Simulation summary

When a surface Si atom (bonded to 4 Ni and Si, and to C of the adsorbate; level with the adsorbate-free surface's top heavy atom) beside reacted MgCp2 (split into C5H5Mg (on Ni) and C5H5 (on Ni and Si)) on clean NiSi(010) surface (indexed in Pnma with b as the shortest axis) (adsorbed at an areal density of 0.89/nm²) is calculated with r2SCAN+rVV10 (remark: the thin slab distorts; the surface is metastable, as it has a lower form; other products may be lower), the distance from Si to its nearest bonded Ni neighbour is 2.30 Å, the longest Si–Ni bond length is 2.62 Å, the bond length d(Si-Si) is 2.45 Å and the d(Si–C_ads) is 1.92 Å.